[AM05] Cu2Ag [P4/nmm], on the lattice of Cu2Sn: calculated band gap = 0.00 eV
[BEEF-vdW] Mo2Co [I4/mcm]: min. optical phonon freq. at Γ (imag. as negative) = 104.3 cm-1
[r2SCAN-L] cesium rubidium telluride CsRb₃Te₂ [P4̄m2, No. 115]: electron effective mass m* = 0.33 m₀
[PET-MAD-S 1.6 (machine-learned potential)] bromellite (beryllium oxide), -1% biaxial strain in the (10-10) plane: total energy per atom referenced to zero strain = 2.108 meV per atom, average of the two in-plane principal stresses (tension taken as positive) = -5.100 GPa
[BEEF-vdW] ZrSe₂ (zirconium diselenide) [R3̄m, No. 166], +1.5% biaxial strain in the (0001) plane: total energy per atom referenced to zero strain = 4.242 meV per atom, average of the two in-plane principal stresses (tension taken as positive) = 1.582 GPa
[hybrid DFT (HSE06)] SrGeNb₂O₈ [C2/m, No. 12], -1% biaxial strain in the (001) plane: calculated minimum vertical band gap = 5.903 eV, total energy per atom referenced to zero strain = 1.249 meV per atom, average of the two in-plane principal stresses (tension taken as positive) = -1.300 GPa
[DD-r2SCANH] ZrTiGe2O8 [Immm], at 5 GPa: calculated band gap = 3.93 eV
[DFT-PBEsol] LaY2NC2 [P-3m1], -2% biaxial strain in the (0001) plane: density of states N(E) averaged over approximately EF ± 0.2 eV = 1.098 states/eV per atom, total energy per atom referenced to zero strain = 10.06 meV per atom, average of the two in-plane principal stresses (tension taken as positive) = -4.973 GPa
[MS-PBEl] SnPtS₃Se [Cm, No. 8]: calculated minimum vertical band gap = 1.427 eV
[DFT (r2SCAN)] InAl₃As₂Sb₂ [R3m, No. 160]: directional harmonic mean hole mass ⟨1/mh*⟩⁻¹ = 0.198 m₀
[hybrid DFT (HSE06)] RbK₃N₄F₂ [Cm, No. 8], at 10 GPa: calculated band gap = 0.00 eV
[HISS+SOC] WH (tungsten monohydride) [P6₃/mmc, No. 194], -4.5% biaxial strain in the (0001) plane, other dimensions held: density of states N(E) averaged over approximately EF ± 0.2 eV = 0.235 states/eV per atom, mean Fermi speed = 4.950 10⁵ m/s, total energy per atom referenced to zero strain = 97.39 meV per atom, average of the two in-plane principal stresses (tension taken as positive) = -44.85 GPa
[DFT-PBEsol] BaSr₄N₂Se₂ [C2/m, No. 12], on the lattice of BaSr4N2S2: min. optical phonon freq. at Γ (imag. as negative) = 30.78 cm-1
[DFT-PBEsol] Mg3Zn2Se5 [I-4m2]: min. optical phonon freq. at Γ (imag. as negative) = 31.36 cm-1, one-third of the trace of the high-frequency dielectric tensor = 5.671, long-wavelength index of refraction (isotropic average) = 2.381
[hybrid DFT (HSE06)] Ba₂ZnNAs [P2₁/m, No. 11]: calculated minimum vertical band gap = 1.480 eV
[TASK] Co₄N (tetracobalt nitride) [Pm3̄m, No. 221]: net magnetic moment μ = 1.40 μ_B/atom